Computed values

When tetragonal InAg2Y3 in P4/mmm is calculated with r²SCAN, the average DOS within approximately ±0.4 eV of the Fermi level is 0.703 states/eV per atom.